At the HSE06 hybrid DFT level, CdZn3Se2Te2 (P3m1) shows a theoretical largest energy gap near the Fermi level of 0.905 eV and a theoretical electronic gap between occupied and empty levels of 0.905 eV.